ordered In0.75Al0.25As (P-43m), Pd_i, ordered phase of the alloy | DD-RSH-CAM (remark: a lower state may be missing; this method missed its lab check) | highest stable charge state 1 e | minimum stable charge state 0.00 e
BN (F-43m), interstitial Pd | HSE06 (remark: a lower state may be missing; this method missed its lab check) | highest stable charge state 3 e | minimum stable charge state -2 e
ordered Sc0.125Al0.875N (Cm), Pt_Al, alloy with ordered site occupancy, 2a crystallographic site with 4 adjacent nitrogen atoms, 1.91 Å away on average | HSE06 | highest stable charge state 2 e | minimum stable charge state -3 e
ordered Ga0.5Al0.5Sb (P-4m2), Bi_Ga, ordered phase of the alloy | DD-RSH-CAM (remark: a charge may not be stable) | highest stable charge state 2 e
luzonite-type Ga0.75Al0.25As, Ru_Al, ordered phase of the alloy | HSE06 | highest stable charge state 1 e
1T-HfS2, vanadium on the hafnium site | r²SCAN+rVV10 with HSE06 band edges (remark: this method missed its lab check) | highest stable charge state 1 e
ordered GeSe0.25S0.75 (P-1), Zr_Ge, ordered alloy, Wyckoff position 2i with 2 S and 1 Se neighbors at an average distance of 2.48 Å | HSE06 (remark: a further charge may be stable) | highest stable charge state 2 e | minimum stable charge state 0.00 e
ordered In0.25Al0.75P (P-43m), Cd_In, ordered phase of the alloy | r²SCAN with HSE06 band edges (remark: this method missed its lab check) | highest stable charge state 0.00 e | minimum stable charge state -1 e